First-principles data

B1 N3 Zr4 in Pm$\bar{3}$m by r²SCAN → density of states within about 0.2 eV of the Fermi energy 0.300 states/eV per atom, isotropic shear modulus μ (Hill approximation) 159.4 GPa, Young's modulus (Voigt–Reuss–Hill average) 390.2 GPa, elastic stiffness coefficient c$_{11}$ 476.8 GPa, elastic stiffness coefficient c$_{12}$ 114.5 GPa, elastic stiffness coefficient c$_{44}$ 146.4 GPa
α-VIr in Cmmm by MS2 → density of states within about 0.2 eV of the Fermi energy 0.519 states/eV per atom, average electron speed at the Fermi level 3.022 10⁵ m/s
sodium lithium thallium iodide (NaLi$_{2}$TlI$_{4}$) in Cmmm by r²SCAN → mean bond length at the Li site for 6-fold coordination 3.251 Å
chalcopyrite magnesium silicon nitride in I$\bar{4}$2d, +3% [110] uniaxial strain by HSE06+BSE → refractive index at 589 nm including excitonic effects 2.146
potassium indium iodide (K$_{4}$InI$_{5}$) in I4/m by r²SCAN → hole conductivity effective mass (directional harmonic mean) 0.731 m₀, maximum zone-centre vibrational frequency of the computational cell 110.2 cm-1
Lu1 O8 Si2 Ta1 in I$\bar{4}$m2 by GGA-PBEsol → elastic stiffness coefficient c$_{33}$ 491.3 GPa, elastic stiffness coefficient c$_{44}$ 99.91 GPa, Poisson's ratio from the Hill-averaged bulk and shear moduli 0.297, polycrystalline P-wave velocity 7.216 km/s, polycrystalline transverse sound velocity 3.875 km/s, Debye characteristic temperature from elastic data 582.8 K
ε-titanium monoxide, -0.8% (10$\bar{1}$0) biaxial strain by HSE → calculated band gap E$_{g}$ 0.00 eV
Hf2 Se3 Te3 Ti1 in P3m1, +3% [11$\bar{2}$0] uniaxial strain by r2SCAN+D3(BJ) (remark: without LO-TO splitting) → highest Γ-point phonon frequency 263 cm-1
LaCo2NiCu2 in Cccm by PET-OMat-S (machine-learned potential) → E$_{form}$ -0.10 eV/atom
chromium aluminum fluoride (CrAlF$_{6}$) in R$\bar{3}$ by LDA → largest single-site spin moment (m$_{max}$) 2.636 μ_B
Ag-Tl compound Ag$_{2}$Tl in Cm by r²SCAN → lowest optical-branch frequency at the BZ center (negative for an imaginary mode) 18.73 cm-1
calcium gold copper silicide (CaAuCuSi$_{2}$) in I$\bar{4}$m2, with the lattice vectors of CaNiCuSi$_{2}$ by GGA-PBEsol → density of states within about 0.2 eV of the Fermi energy 0.262 states/eV per atom, directionally averaged bare plasma frequency 5.806 eV, basal-plane Drude plasma energy ħω_p 5.565 eV, Drude plasma energy ħω_p along the c axis 6.260 eV, direction-averaged ρλ 13.20 10⁻¹⁶ Ω m², (ρλ)_ab 14.52 10⁻¹⁶ Ω m²